Ni7PtSi8(001) surface (P-1), Ni4Si4 termination above Ni3PtSi4 | r2SCAN | azimuthally averaged tensile surface stress: -0.3 N/m
Nb5Si3B (P63/mcm), (10-11) surface, ending in half a plane of Nb2B over NbSi | r2SCAN | azimuthally averaged tensile surface stress: 1.9 N/m
In2Te5 (C2/m), (10-1) surface, ending in half a plane of Te over Te and Te | r2SCAN+rVV10 | azimuthally averaged tensile surface stress: 0.0 N/m
Ru3Si (P4/mmm), (102) surface, ending in Ru over RuSi | r2SCAN | azimuthally averaged tensile surface stress: 3.7 N/m
ordered Hg0.5Cd0.5S(11-20) surface (R3m), HgCdS2 termination above HgCdS2 | r2SCAN+rVV10 | azimuthally averaged tensile surface stress: 0.2 N/m
ScZn2(10-10) surface (P6_3/mmc), Sc2Zn termination above 2 Zn | r2SCAN | azimuthally averaged tensile surface stress: 2.0 N/m
ScPdGa(101) surface (Pnma), Ga termination above Pd | r2SCAN | azimuthally averaged tensile surface stress: 1.1 N/m
Zr2Au2In(110) surface (P4/mbm), half a layer of In termination above Zr | r2SCAN | azimuthally averaged tensile surface stress: 1.6 N/m
A15 Nb3In(211) surface, Nb termination above NbIn | r2SCAN | azimuthally averaged tensile surface stress: 1.6 N/m
ScPt2Si(130) surface (Cmcm), Si termination above Sc | r2SCAN | azimuthally averaged tensile surface stress: 1.6 N/m
AgAsSeS(010) surface (Pm), half a layer of AsS termination above AgSe | r2SCAN | azimuthally averaged tensile surface stress: -0.1 N/m
half-Heusler ThNiSn(110) surface, ThNiSn termination above ThNiSn | r2SCAN | azimuthally averaged tensile surface stress: 1.5 N/m
Mg2In(10-10) surface (P-62m), Mg termination above In, Mg and Mg2In | r2SCAN | azimuthally averaged tensile surface stress: 1.6 N/m
Ba6Pd2Ag(0001) surface (P-31m), half a layer of Ag termination above 3 Ba | r2SCAN | azimuthally averaged tensile surface stress: -0.1 N/m
ThReB4(131) surface (Cmmm), 2 B termination above ReB | r2SCAN | azimuthally averaged tensile surface stress: 3.6 N/m
ScTaRu2(100) surface (P4/mmm), half a layer of Ru termination above ScTa | r2SCAN | azimuthally averaged tensile surface stress: 2.2 N/m
ScCoP(001) surface (Pnma), Sc termination above P | r2SCAN | azimuthally averaged tensile surface stress: 2.1 N/m
YAu3(010) surface (Pmmn), half a layer of YAu termination above Au | r2SCAN | azimuthally averaged tensile surface stress: 0.9 N/m
LiCa3OsO6(11-20) surface (R-3c), Ca2O2 termination above Ca | r2SCAN | azimuthally averaged tensile surface stress: 0.6 N/m
Zr3Rh7Si4(112) surface (C2/m), RhSi2 termination above Rh | r2SCAN | azimuthally averaged tensile surface stress: 1.5 N/m
YSc4O(021) surface (Cmcm), Y termination above Sc | r2SCAN | azimuthally averaged tensile surface stress: 1.3 N/m
CsCl-type ThBi(100) surface, half a layer of Th termination above Bi | r2SCAN+rVV10 | azimuthally averaged tensile surface stress: -1.5 N/m
Fe3Ni(02-21) surface (R-3m), Fe3Ni termination above Fe3Ni | r2SCAN | azimuthally averaged tensile surface stress: 2.3 N/m
Ba3GeO(100) surface (I4/mcm), Ba termination above BaGeO | r2SCAN+rVV10 (remark: The ionisation energy lies outside the usual range, so it may be wrong) | azimuthally averaged tensile surface stress: 0.7 N/m
BaPdSi (P213), (100) surface, ending in Pd over Ba | r2SCAN | azimuthally averaged tensile surface stress: 0.3 N/m
Y3MgZn4(0001) surface (R-3m), half a layer of Mg termination above Zn | r2SCAN | azimuthally averaged tensile surface stress: 0.5 N/m
orthorhombic ZnSb (Pbca), (100) surface, ending in Sb over Zn | r2SCAN | azimuthally averaged tensile surface stress: 0.7 N/m
LaNiPdSi2(001) surface (I-4m2), half a layer of La termination above Si | r2SCAN | azimuthally averaged tensile surface stress: 1.4 N/m
double perovskite Ca2MnWO6(001) surface, half a layer of Ca termination above O, O, O, MnW, O, O, O, 2 Ca and O | r2SCAN+U | azimuthally averaged tensile surface stress: 0.7 N/m
lanthanum(III) molybdate(010) surface (C2/c), 2 O termination above 4 O | r2SCAN | azimuthally averaged tensile surface stress: 0.2 N/m
Ce3BeCrS7(11-20) surface (P6_3), Ce termination above CeS2, 2 S, Ce and 2 S | r2SCAN | azimuthally averaged tensile surface stress: 0.3 N/m
AgScSe2(10-11) surface (P-3m1), half a layer of Ag termination above Se | r2SCAN | azimuthally averaged tensile surface stress: 0.4 N/m